Simulation summary

| Compound | Space group | System | Theory | Remark | Result | experiment |
|---|---|---|---|---|---|---|
| α-quartz SiO2 | - | - | revPBE+D3(BJ) | doubtful: it includes the strain energy of another functional's geometry | heat of formation -2.7 eV per atom | formation enthalpy -911 kJ/mol, or -3.15 eV/atom (α-quartz, 298 K) |
| Ti2N2O | Cmc21 | - | GGA-PBEsol | - | CBM effective mass 0.93 m₀ | - |
| NbHfN2 | P-6m2 | - | GGA-PBE | - | cell volume per atom 13 Å3/atom | - |
| SiC | P-6m2 | starting from the P-6m2 structure | GFN1-xTB (tight binding) | - | Hill-averaged shear modulus GH 34.84 GPa; E_Hill 91.14 GPa; stiffness matrix element C11 426.8 GPa; stiffness matrix element C12 191.9 GPa; stiffness matrix element C13 4.34 GPa | SiC (phase not stated): shear modulus 192 GPa (ceramic, armour-grade tile, density 3.154 g/cm3, ultrasonic), Young's modulus 410 GPa (dense ceramic) |